Calculated properties

formula & space group & system & method & remark & result \\
\hline
Al3GaSb2Bi2 & Fmm2 & -3% uniaxial strain along [010], other dimensions held & PBEsol & - & strain energy per atom 7.902 meV/atom; uniaxial normal stress (compression negative) -2.843 GPa \\
GaAlAsSb & Pmm2 & -2.4% biaxial strain in the (001) plane, other dimensions held & rSCAN & - & strain energy per atom 14.29 meV/atom; mean in-plane stress (negative in compression) -3.765 GPa \\
lead sesquioxide & P2₁/c, monoclinic & +3% axial strain in the [100] direction & SevenNet-l3i5 (machine-learned potential) & - & strain energy per atom 4.299 meV/atom; uniaxial normal stress (compression negative) 2.773 GPa \\
tungsten(VI) oxide & P4̄2₁m, tetragonal & (001) plane strained biaxially by +0.75% & SCAN+rVV10 & - & strain energy per atom 0.373 meV/atom; mean in-plane stress (negative in compression) 1.132 GPa \\
Cd₂GeSe₄ & I4̄2m, tetragonal & (001) plane strained biaxially by +1.6% & r2SCAN & - & strain energy per atom 1.108 meV/atom; mean in-plane stress (negative in compression) 0.392 GPa \\
LaTaO4 & Cmc21 & -1.5% biaxial strain in the (100) plane & r²SCAN+SOC & - & strain energy per atom 4.377 meV/atom; mean in-plane stress (negative in compression) -3.479 GPa \\
CdZn₆S₇ & R3m, rhombohedral & strained +5.4% in shear between [112̄0] and [0001] & PBEsol & - & strain energy per atom 4.771 meV/atom; shear stress τ 1.416 GPa \\
RuPt₂Al₄ & R3̄m, rhombohedral & ε = +2% along [0001], all other strain components zero & PET-OMAD-S (machine-learned potential) & - & strain energy per atom 4.884 meV/atom; uniaxial normal stress (compression negative) 5.089 GPa \\
Ga2AlBN4 & P-42m & +1.5% biaxial strain in the (001) plane, other dimensions held & PBEsol+D3 & - & strain energy per atom 6.450 meV/atom; mean in-plane stress (negative in compression) 7.600 GPa \\
Mg₂Hg₂Se₃Te & P3m1, trigonal & (0001) plane strained biaxially by +1% & r²SCAN+D4 & - & strain energy per atom 1.400 meV/atom; mean in-plane stress (negative in compression) 0.776 GPa \\
monoclinic scandia & - & ε = +1.5% along [001], all other strain components zero & rigid-ion Morse (force field) & - & strain energy per atom 3.154 meV/atom; uniaxial normal stress (compression negative) 5.743 GPa \\
In₃GaP₃Sb & R3m, rhombohedral & +3% axial strain in the [11̄00] direction & r²SCAN+SOC & - & strain energy per atom 6.782 meV/atom; uniaxial normal stress (compression negative) 2.757 GPa \\
SrCa₄CdSe₆ & C2/m, monoclinic & ε_biax = -3.6% in the (010) plane, all other strains zero & PBEsol & - & strain energy per atom 28.71 meV/atom; mean in-plane stress (negative in compression) -5.440 GPa \\
ordered Sc₀.₂₅Al₀.₇₅N & P3m1, trigonal & (0001) plane strained biaxially by -1% & SevenNet-l3i5 (machine-learned potential) & - & strain energy per atom 2.519 meV/atom; mean in-plane stress (negative in compression) -3.524 GPa \\
ordered Si₀.₅Sn₀.₅ & Fmmm, orthorhombic & (010) plane strained biaxially by -0.8% & SevenNet-l3i5 (machine-learned potential) & - & strain energy per atom 1.327 meV/atom; mean in-plane stress (negative in compression) -0.933 GPa \\
Pb2AlTaO6 & Fm-3m & -3% biaxial strain in the (001) plane & LDA & - & strain energy per atom 25.44 meV/atom; mean in-plane stress (negative in compression) -12.16 GPa \\
zinc-blende CdSe & F-43m & -1% biaxial strain in the (110) plane & PBEsol & - & strain energy per atom 1.343 meV/atom; mean in-plane stress (negative in compression) -0.763 GPa \\
GaAl2P2As & P3m1 & +2% uniaxial strain along [11-20] & r2SCAN & - & strain energy per atom 3.369 meV/atom; uniaxial normal stress (compression negative) 2.553 GPa \\
Zn2Cd4SeTe5 & P3m1 & +3% biaxial strain in the (0001) plane, other dimensions held & BEEF-vdW & - & strain energy per atom 13.17 meV/atom; mean in-plane stress (negative in compression) 2.124 GPa \\
In₂GaAlSb₃As & P1, triclinic & (001) plane strained biaxially by +2% & LDA & - & strain energy per atom 5.413 meV/atom; mean in-plane stress (negative in compression) 1.422 GPa \\
8H-silicon carbide & P6₃mc, hexagonal & -1.5% axial strain in the [0001] direction & Vashishta (force field) & - & strain energy per atom 2.357 meV/atom; uniaxial normal stress (compression negative) -4.809 GPa \\
tellurium dioxide & Fdd2, orthorhombic & ε = +2% along [010], all other strain components zero & SOGGA & doubtful: it relaxed to a cell whose proportions differ from the given one's by over 8% & strain energy per atom 2.401 meV/atom; uniaxial normal stress (compression negative) 2.816 GPa \\
3R-silver indium oxide & - & ε_biax = +1.6% in the (112̄0) plane, all other strains zero & PBEsol+D3(BJ) & - & strain energy per atom 7.773 meV/atom; mean in-plane stress (negative in compression) 5.053 GPa \\
CsCl-type TiRu & - & strained +6.75% in shear between [001] and [110] & PET-OMAD-S (machine-learned potential) & - & strain energy per atom 17.11 meV/atom; shear stress τ 5.819 GPa \\
Sr₂Bi₂O₇ & Imma, orthorhombic & -1.6% axial strain in the [001] direction & CHGNet 0.3.0 (machine-learned potential) & - & strain energy per atom 1.550 meV/atom; uniaxial normal stress (compression negative) -1.938 GPa \\
Ir₂RhAl₃ & Cmmm, orthorhombic & (001) plane strained biaxially by -2% & HSE06 & - & strain energy per atom 14.87 meV/atom; mean in-plane stress (negative in compression) -8.858 GPa \\
A15 Ta₃Au & - & ε = +1% along [001], all other strain components zero & EAM (force field) & - & strain energy per atom 1.687 meV/atom; uniaxial normal stress (compression negative) 2.832 GPa \\
BeHg₄Se₅ & I4̄, tetragonal & ε_biax = +2% in the (001) plane, all other strains zero & vdW-DF2 & - & strain energy per atom 5.563 meV/atom; mean in-plane stress (negative in compression) 1.432 GPa \\
magnesium germanium phosphide & P4̄m2, tetragonal & -0.5% axial strain in the [100] direction & r2SCAN & - & strain energy per atom 0.223 meV/atom; uniaxial normal stress (compression negative) -0.589 GPa \\
1T-palladium ditelluride & - & +1% axial strain in the [112̄0] direction & SevenNet-l3i5 (machine-learned potential) & - & strain energy per atom 0.344 meV/atom; uniaxial normal stress (compression negative) 0.452 GPa \\
LiSrP & P-6m2 & +2.4% biaxial strain in the (11-20) plane, other dimensions held & r2SCAN & - & strain energy per atom 8.775 meV/atom; mean in-plane stress (negative in compression) 2.449 GPa \\
In₂GaN₃ & P3̄m1, trigonal & (0001) plane strained biaxially by +2% & PET-OMat-S+D3(BJ) (machine-learned potential) & - & strain energy per atom 11.71 meV/atom; mean in-plane stress (negative in compression) 7.719 GPa \\